Calculated properties

transition-state theory with Eckart tunneling on r2SCAN-D4//ωB97X-D3(BJ) predicts that gas-phase ligand exchange between RuOF4 and TiCl4 to form RuOClF3 and TiCl3F (remark: not checked against measurements) has a log10 of the rate constant in cm³ molecule⁻¹ s⁻¹ (100 °C, high-pressure limit) of -15.1, a log10 of the rate constant in cm³ molecule⁻¹ s⁻¹ (200 °C, high-pressure limit) of -14.9, a log10 of the rate constant in cm³ molecule⁻¹ s⁻¹ (300 °C, high-pressure limit) of -14.8 and a log10 of the rate constant in cm³ molecule⁻¹ s⁻¹ (400 °C, high-pressure limit) of -14.7.
transition-state theory with Eckart tunneling on r2SCAN-D4//ωB97X-D3(BJ) (ωB97X-V for some structures) predicts that gas-phase ligand exchange between RuCl4 and Al(C2H5)3 to form Ru(C2H5)Cl3 and Al(C2H5)2Cl (remark: not checked against measurements; a ground state's spin is unsure; part of the path wasn't followed, so the barrier may be higher; overstated, as the saddle lies below the reactants) has a log10 of the rate constant in cm³ molecule⁻¹ s⁻¹ (100 °C, high-pressure limit) of -10.6, a log10 of the rate constant in cm³ molecule⁻¹ s⁻¹ (200 °C, high-pressure limit) of -11.5, a log10 of the rate constant in cm³ molecule⁻¹ s⁻¹ (300 °C, high-pressure limit) of -12.1 and a log10 of the rate constant in cm³ molecule⁻¹ s⁻¹ (400 °C, high-pressure limit) of -12.5.
transition-state theory with Eckart tunneling on r2SCAN-D4//ωB97X-D3(BJ) gives the gas-phase proton-transfer reaction InHF2 + H2 → InH2F + HF (remark: the same calculation in ωB97M-V missed its lab check on rates) a log10 of the rate constant in cm³ molecule⁻¹ s⁻¹ (100 °C, high-pressure limit) of -21.2, a log10 of the rate constant in cm³ molecule⁻¹ s⁻¹ (200 °C, high-pressure limit) of -19.2, a log10 of the rate constant in cm³ molecule⁻¹ s⁻¹ (300 °C, high-pressure limit) of -17.8 and a log10 of the rate constant in cm³ molecule⁻¹ s⁻¹ (400 °C, high-pressure limit) of -16.9.
transition-state theory with Eckart tunneling on PBE0-D3(BJ)//ωB97X-D3(BJ) gives gas-phase ligand exchange between NbHF4 and SiH4 to form NbH2F3 and SiH3F (remark: not checked against measurements) a log10 of the rate constant in cm³ molecule⁻¹ s⁻¹ (100 °C, high-pressure limit) of -23.6, a log10 of the rate constant in cm³ molecule⁻¹ s⁻¹ (200 °C, high-pressure limit) of -21.4, a log10 of the rate constant in cm³ molecule⁻¹ s⁻¹ (300 °C, high-pressure limit) of -20.0 and a log10 of the rate constant in cm³ molecule⁻¹ s⁻¹ (400 °C, high-pressure limit) of -18.9.
transition-state theory with Eckart tunneling on PBE0-D3(BJ)//ωB97X-D3(BJ) gives the abstraction reaction CoCl2 + SiCl3 → CoCl + SiCl4 in the gas phase (remark: not checked against measurements; in ωB97M-V at 300 °C it's limited by collisions, so only an upper bound; overstated, as the saddle lies below the reactants) a log10 of the rate constant in cm³ molecule⁻¹ s⁻¹ (100 °C, high-pressure limit) of -9.6, a log10 of the rate constant in cm³ molecule⁻¹ s⁻¹ (200 °C, high-pressure limit) of -9.5, a log10 of the rate constant in cm³ molecule⁻¹ s⁻¹ (300 °C, high-pressure limit) of -9.5 and a log10 of the rate constant in cm³ molecule⁻¹ s⁻¹ (400 °C, high-pressure limit) of -9.4.
transition-state theory with Eckart tunneling on PBE0-D3(BJ)//ωB97X-D3(BJ) gives the gas-phase proton-transfer reaction Zr(OH)F3 + H2O → Zr(OH)2F2 + HF (remark: the same calculation in ωB97M-V missed its lab check on rates) a log10 of the rate constant in cm³ molecule⁻¹ s⁻¹ (100 °C, high-pressure limit) of -15.7, a log10 of the rate constant in cm³ molecule⁻¹ s⁻¹ (200 °C, high-pressure limit) of -14.5, a log10 of the rate constant in cm³ molecule⁻¹ s⁻¹ (300 °C, high-pressure limit) of -14.0 and a log10 of the rate constant in cm³ molecule⁻¹ s⁻¹ (400 °C, high-pressure limit) of -13.7.
transition-state theory with Eckart tunneling on PW6B95-D3(BJ)//ωB97X-D3(BJ) predicts that the gas-phase proton-transfer reaction SiH2FN(CH3)2 + HF → SiHF2N(CH3)2 + H2 (remark: the same calculation in ωB97M-V missed its lab check on rates) has a log10 of the rate constant in cm³ molecule⁻¹ s⁻¹ (100 °C, high-pressure limit) of -26.9, a log10 of the rate constant in cm³ molecule⁻¹ s⁻¹ (200 °C, high-pressure limit) of -24.0, a log10 of the rate constant in cm³ molecule⁻¹ s⁻¹ (300 °C, high-pressure limit) of -22.1 and a log10 of the rate constant in cm³ molecule⁻¹ s⁻¹ (400 °C, high-pressure limit) of -20.8.
transition-state theory with Eckart tunneling on ωB97M-V//ωB97X-D3(BJ) predicts that the gas-phase ligand exchange MoHF5 + SiH4 → MoH2F4 + SiH3F (remark: not checked against measurements; a lower saddle may exist) has a log10 of the rate constant in cm³ molecule⁻¹ s⁻¹ (100 °C, high-pressure limit) of -21.8, a log10 of the rate constant in cm³ molecule⁻¹ s⁻¹ (200 °C, high-pressure limit) of -20.0, a log10 of the rate constant in cm³ molecule⁻¹ s⁻¹ (300 °C, high-pressure limit) of -18.8 and a log10 of the rate constant in cm³ molecule⁻¹ s⁻¹ (400 °C, high-pressure limit) of -17.9.
transition-state theory with Eckart tunneling on CCSD(T)//ωB97X-D3(BJ) gives the insertion reaction SiF4 + SiHCl → SiHClFSiF3 in the gas phase (remark: the same calculation in ωB97M-V missed its lab check on rates; may be far slower at low pressure) a log10 of the rate constant in cm³ molecule⁻¹ s⁻¹ (100 °C, high-pressure limit) of -21.2, a log10 of the rate constant in cm³ molecule⁻¹ s⁻¹ (200 °C, high-pressure limit) of -19.6, a log10 of the rate constant in cm³ molecule⁻¹ s⁻¹ (300 °C, high-pressure limit) of -18.5 and a log10 of the rate constant in cm³ molecule⁻¹ s⁻¹ (400 °C, high-pressure limit) of -17.7.
transition-state theory with Eckart tunneling on PBE0-D3(BJ)//ωB97X-D3(BJ) predicts that the gas-phase protolysis MgCp2 + HI → MgCpI + CpH (remark: the same calculation in ωB97M-V missed its lab check on rates) has a log10 of the rate constant in cm³ molecule⁻¹ s⁻¹ (100 °C, high-pressure limit) of -15.4, a log10 of the rate constant in cm³ molecule⁻¹ s⁻¹ (200 °C, high-pressure limit) of -14.8, a log10 of the rate constant in cm³ molecule⁻¹ s⁻¹ (300 °C, high-pressure limit) of -14.4 and a log10 of the rate constant in cm³ molecule⁻¹ s⁻¹ (400 °C, high-pressure limit) of -14.1.
transition-state theory with Eckart tunneling on PBE0-D3(BJ)//ωB97X-D3(BJ) gives the gas-phase insertion CuI + SiF2 → Cu(SiF2I) (remark: the same calculation in ωB97M-V missed its lab check on rates; in ωB97M-V at 300 °C it's limited by collisions, so only an upper bound; part of the path wasn't followed, so the barrier may be higher; overstated, as the saddle lies below the reactants; may be far slower at low pressure) a log10 of the rate constant in cm³ molecule⁻¹ s⁻¹ (100 °C, high-pressure limit) of -9.5, a log10 of the rate constant in cm³ molecule⁻¹ s⁻¹ (200 °C, high-pressure limit) of -9.4, a log10 of the rate constant in cm³ molecule⁻¹ s⁻¹ (300 °C, high-pressure limit) of -9.4 and a log10 of the rate constant in cm³ molecule⁻¹ s⁻¹ (400 °C, high-pressure limit) of -9.4.
transition-state theory with Eckart tunneling on PBE0-D3(BJ)//ωB97X-D3(BJ) predicts that the gas-phase proton-transfer reaction BBr2I + HI → BBrI2 + HBr (remark: the same calculation in ωB97M-V missed its lab check on rates) has a log10 of the rate constant in cm³ molecule⁻¹ s⁻¹ (100 °C, high-pressure limit) of -23.1, a log10 of the rate constant in cm³ molecule⁻¹ s⁻¹ (200 °C, high-pressure limit) of -21.1, a log10 of the rate constant in cm³ molecule⁻¹ s⁻¹ (300 °C, high-pressure limit) of -19.6 and a log10 of the rate constant in cm³ molecule⁻¹ s⁻¹ (400 °C, high-pressure limit) of -18.6.